formula	system	method	remark	initial-state O 1s core-level binding energy shift relative to the O average in the defect-free film [eV]
InGaZnO4 quenched into the amorphous state at 270 K ps⁻¹	O atom (neighbours Ga at 1.84 Å (which has 4 O), Zn at 1.94 Å (4 O), Zn at 1.97 Å (4 O), In at 2.52 Å (6 O)), defect-free, quenched sample 5	r²SCAN	not checked against measurements; a learned potential made the glass	0.42